Task: estimate the rev-vdW-DF2 result for the reaction IrCp(CO)2* → IrCp(CO)* + CO* on Ir(111) precovered with 3.7 NH per nm² (periodic surface cell of 1.61 square nanometres) (remark: the layer has a lower arrangement that the search missed; the search may have missed a lower arrangement of the layer).
Answer: Ir-C separation at the saddle point for the dissociating bond 3.42 angstrom, abs(ν_imag) at the TS, rigid slab 162 cm⁻¹, q_Bader(ads) at the TS -0.48 e and ZPE difference between transition state and initial state -0.02 eV